Computed values

r²SCAN+rVV10 run on RbLi4Br5 (P21) finished: E_hull (compound itself excluded from the hull) = 36 meV atom⁻¹
r2SCAN run on orthorhombic LiAlSi2O6 (#72) finished: E_hull (compound itself excluded from the hull) = 6 meV atom⁻¹
r2SCAN run on rhombohedral Th3PaO8 (#166) finished: E_hull (compound itself excluded from the hull) = 7 meV atom⁻¹
r2SCAN run on UPS (P4/nmm) finished: E_hull (compound itself excluded from the hull) = -76 meV atom⁻¹
r²SCAN+U run on monoclinic Rb2CuNiF6 (#5) finished: E_hull (compound itself excluded from the hull) = 5 meV atom⁻¹
r²SCAN+D4 run on tetragonal HfNbTe (#129) finished: E_hull (compound itself excluded from the hull) = 27 meV atom⁻¹, density of states at the Fermi level = 0.72 per eV per atom
r2SCAN run on Cu2ThO4 (I41/a) finished: E_hull (compound itself excluded from the hull) = 75 meV atom⁻¹
r²SCAN+rVV10 run on cubic ZnSc2Se4 (#227) finished: E_hull (compound itself excluded from the hull) = 14 meV atom⁻¹
HSE06 run on tetragonal Ag3F2 (#139) finished: E_hull (compound itself excluded from the hull) = 21 meV atom⁻¹
r2SCAN run on hexagonal HfTiAl (#194) finished: E_hull (compound itself excluded from the hull) = 20 meV atom⁻¹
PBE run on monoclinic Fe2Hf5O13 (#10) finished: E_hull (compound itself excluded from the hull) = 33 meV atom⁻¹
r²SCAN+rVV10 run on triclinic ordered Sn0.25Si0.75S2 (#1) finished: E_hull (compound itself excluded from the hull) = 30 meV atom⁻¹